DFT results

We ran hybrid DFT (HSE06) on H_i near the a-HfO2/a-SiO2 interface (2.3 Å deep in the amorphous SiO2 measured from interface #2, number of bonds: 1 to O for charge +1 e, 1 to Si for charge -1 e) (remark: one site in one model; not converged with the cell's size; its depth differs with its charge; this method missed its lab check) and found that its transition level above valence band of amorphous HfO2 (+1/-1) is 3.74 eV, its transition level below conduction band of amorphous HfO2 (+1/-1) is 1.81 eV, its transition level above valence band of amorphous SiO2 (+1/-1) is 4.24 eV and its transition level below conduction band of amorphous SiO2 (+1/-1) is 3.24 eV.

We ran TASK on H_i near the a-HfO2/a-Al2O3 interface (1.4 Å deep in the amorphous Al2O3 measured from interface #2, number of bonds: 1 to O for charge +1 e, 2 to Hf for charge -1 e) (remark: one site in one model; a metastable level in HSE06; the H stays a proton, with its electrons on the stack's own atoms; the same calculation in HSE06 missed its lab check) and found that its transition level above valence band of amorphous HfO2 (+1/0) is 4.43 eV.